{"formula": "CuScSiTe4", "sg": "I-4, no. 82", "xc": "PBEsol", "heat of formation [eV per atom]": -0.31}
{"formula": "WRh2Cu", "sg": "I4/mmm", "xc": "HSEsol", "computed VBM–CBM gap [eV]": 0.00}
{"formula": "CdAs2 (cadmium diarsenide)", "sg": "I4122, no. 98", "case": "under uniaxial strain of -0.8% in the [001] direction", "xc": "r2SCAN", "lowest q = 0 optical phonon frequency ν_opt (minus sign if imaginary) [cm⁻¹]": 51.03}
{"formula": "ZnAl2Te4 (zinc aluminum telluride)", "sg": "I-4, no. 82", "xc": "PBEsol", "cell volume per atom [Å3/atom]": 29.9}
{"formula": "La2CuAuZn4SnGe", "sg": "Amm2, no. 38", "xc": "r2SCAN+D3(BJ)", "cell volume per atom [Å3/atom]": 20.0}
{"formula": "TaNbCN", "sg": "Imm2, no. 44", "case": "in the unit cell of TaMoCN", "xc": "PBEsol", "electrical resistivity at 300 K [μΩ-cm]": 30.9}
{"formula": "Co2Zn2Si", "sg": "P-3m1, no. 164", "case": "in the unit cell of Co2Al2Si", "xc": "HISS", "density of states within about 0.2 eV of the Fermi energy [states/eV per atom]": 0.302}
{"formula": "MgYIr2Ga2", "sg": "P-3m1, no. 164", "case": "+2% (0001) biaxial strain", "xc": "r2SCAN", "lowest q = 0 optical phonon frequency ν_opt (minus sign if imaginary) [cm⁻¹]": 61.97}